Simulation summary

PBE0-D3(BJ) predicts that gaseous Al(N(CH3)2)(CH3)2 has a dipole moment of 0.16 D, a HOMO energy of -6.14 eV, a calculated HOMO-LUMO gap of 5.76 eV, a zero-point energy of 402.3 kJ/mol and a standard entropy at 298 K of 404 J/(mol K). HSE06 on r2SCAN geometries predicts that a Zn atom (bonded to 5 O; 3.93 Å from the defect) at interstitial H (charge +1; as a hydroxyl; nearest metals Zn at 2.3 Å, Zn at 2.4 Å, Zn at 2.4 Å, In at 2.5 Å and Zn at 2.6 Å) in amorphous mixed oxide of indium, gallium and zinc in the atomic proportions 1:1:4 (remark: such values missed their lab check; a learned potential made the glass; includes a lasting rearrangement of the glass) has a quadrupole coupling C_Q of ⁶⁷Zn of 19.4 MHz. ωB97M(2) with measured sublimation enthalpies predicts that the reaction 6 AlH3(N(CH3)3)(g) + RhF6(g) → Rh(s) + 6 AlF(g) + 6 N(CH3)3(g) + 9 H2(g) (remark: the same calculation in ωB97M-V missed its lab check) has a reaction enthalpy at 298 K of -8.61 eV. optB88-vdW//rev-vdW-DF2 predicts that O–P bond cleavage in adsorbed PO, leaving O* and P*, on CoSi(100) with mixed Co/Si termination (remark: not checked against measurements) has a reaction energy (each species adsorbed separately) of -0.29 eV. PBE0-D3(BJ) on r2SCAN+rVV10 geometries gives the reaction Si-H + H2S → Si-SH + H2 of one molecule with one Si-H bond in hydrogenated amorphous silicon nitride (SiN:H) with 20% H (modelled as Si44N62H26) (lowest found in a search over such bonds) (remark: the same calculation in r2SCAN+rVV10 missed its lab check on reaction energies; the glass is a bond-switching model) a reaction energy (from the free gas and the empty glass, with the by-product removed to the gas, negative if favourable) of -0.98 eV. rev-vdW-DF2 gives dissociation of adsorbed CH2C(CH2)N into CH2C(CH)N* and H* on Si-terminated TaSi2(10-12) (remark: the surface itself rearranges) a C-H distance in the transition state (breaking bond) of 1.83 Å, a magnitude of the transition state's imaginary frequency (rigid slab) of 695 cm-1, a net Bader charge on the adsorbate in the transition state of -2.48 e and a zero-point correction to the forward barrier of -0.18 eV. BEEF-vdW on rescaled rev-vdW-DF2 geometries predicts that I substituting for one Al atom at a depth of 2.2 Å in Al/Rh-terminated RhAl(110) (remark: the same calculation in rev-vdW-DF2 missed its lab check on pure metals) has a substitution energy (I taken from gaseous HI minus ½ H2, Al returned to solid Al) of 5.35 eV and a segregation energy (from the like site 4.3 Å deep, negative if this site is favored) of -0.84 eV. PBEsol ΔSCF on r2SCAN+rVV10 geometries predicts that a surface Al atom (bonded to 6 Ni and 4 Al, and to Co of the adsorbate; level with the adsorbate-free surface's top heavy atom) beside intact adsorbed Co(CO)3(NO) on bare NiAl(110) (coverage 1.08 per nm²) (remark: its lab check passed, but had no case like this; its calibration, in a metal, may not carry over) has a core-level Al 2p3/2 binding energy (from the Fermi level, calibrated to one measured line) of 72.46 eV. r2SCAN+rVV10 + harmonic transition-state theory on rescaled rev-vdW-DF2 geometries and vibrations predicts that F out-diffusion at the Mo(110) surface (the most weakly bound atom of an adsorbed layer of 5.3 F atoms/nm² (3 per cell), with the others left on the surface, from its most stable site 2.15 to 4.3 Å deep to that on the surface) (remark: not checked against measurements; the saddle leads to a state with another adatom moved) has a log10 of the rate constant in s⁻¹ (200 °C) of 4.8, a log10 of the rate constant in s⁻¹ (300 °C) of 6.3 and a log10 of the rate constant in s⁻¹ (400 °C) of 7.3. transition-state theory with Eckart tunneling on ωB97M-V//ωB97X-D3(BJ) predicts that the gas-phase protolysis Si(CH3)3(N(CH3)2) + HCOOH → Si(CH3)3(OCHO) + HN(CH3)2 (remark: this method missed its lab check on rates; overstated, as the saddle lies below the reactants) has a log10 of the rate constant in cm³ molecule⁻¹ s⁻¹ (100 °C, high-pressure limit) of -17.5, a log10 of the rate constant in cm³ molecule⁻¹ s⁻¹ (200 °C, high-pressure limit) of -17.1, a log10 of the rate constant in cm³ molecule⁻¹ s⁻¹ (300 °C, high-pressure limit) of -16.9 and a log10 of the rate constant in cm³ molecule⁻¹ s⁻¹ (400 °C, high-pressure limit) of -16.7. r2SCAN with HSE06 band edges gives interstitial H in diamond-cubic Ge (space group Fd-3m) (remark: an unsure finite-size correction; spin-orbit coupling matters here, and is left out; this method missed its lab check) a transition level above valence band (+1/-1) of 0.42 eV and a transition level below conduction band (+1/-1) of 0.34 eV. r2SCAN on HSE06 geometries gives a fluorine dopant on an oxygen site paired with an aluminum dopant on a silicon site in alpha-quartz silicon dioxide (space group P3221, #154) (charge -1, spin 1/2, about C1 symmetry, nucleus: F with 1 Al at 1.76 Å, part of the defect, 2.08 Å from the atom with the most spin) (remark: this charge is never the stable one) a net spin on the atom (in its Voronoi cell) of 0.138 electrons. HSE06 (relaxed in HSE06) predicts that an interstitial N2 molecule in a-InGaO with In:Ga = 1:2 (relative to N2 gas with E_F at the conduction band minimum, for a void-adjacent site whose q = 0 configuration is molecular N2 with neither N metal-bound) (remark: a learned potential made the glass; not checked against measurements; without dispersion; one site in one model; includes a lasting rearrangement of the glass) has a formation energy (charge 0) of 2.00 eV. optB86b-vdW on r2SCAN geometries predicts that a cobalt dopant on a carbon site in Al1 C1 Ti2 (space group P63/mmc, #194) (remark: not checked against measurements) has a solution energy (against bulk Co and diamond) of 5.09 eV. rev-vdW-DF2 predicts that surface decomposition of SiCl3* to SiCl2* + Cl* on the Si termination of TiSi2(111) in the C54 phase (remark: not checked against measurements) has a reaction energy (each species adsorbed separately) of 0.08 eV. PBEsol ΔSCF on r2SCAN+rVV10 geometries gives an O atom (bonded to C, and to Ti of the surface) of intact adsorbed benzaldehyde on TiN(111) with a complete O monolayer at the would-be N positions and 1/3 ML of H bound to O (adsorbed at a surface density of 1.08 × 10¹⁴ per cm²) (remark: not checked against measurements; an idealized termination; a bond of the surface opens) a core-level O 1s binding-energy shift (relative to O bonded to C in gaseous benzaldehyde, after adding the adsorbate-free surface's work function) of -2.75 eV.